Within r²SCAN+rVV10, W4SiSe7 (Cm) (far pair) is found to have an interaction energy of the pair (negative for attraction) of -0.033 eV.

Within HSEsol, triclinic zinc cadmium selenide (Zn8CdSe9) (P1, No. 1) (widely separated impurity pair) (remark: doubtful: it includes the strain energy of another functional's geometry) is found to have an interaction energy of the pair (negative for attraction) of -0.013 eV.

Within DFT (PBEsol), triclinic Na2ZrGe2SO6 (P1, No. 1) (dopants on nearby sites) (remark: doubtful: the reference from which the result counts may be unsound) is found to have an interaction energy of the pair (negative for attraction) of 0.197 eV.

triclinic Bi6S11I (P1, No. 1) (middle one of the dopant pairs) was studied in MS-PBEl (remark: doubtful: it includes the strain energy of another functional's geometry), where its interaction energy of the pair (negative for attraction) equals -1.121 eV.